Computed values

| crystal | space group | system | method | valence band maximum below the vacuum level [eV] |
|---|---|---|---|---|
| (100) AlPS$_4$ surface | I$\bar{4}$ | 11.1 Å slab | PBEsol | 6.46 |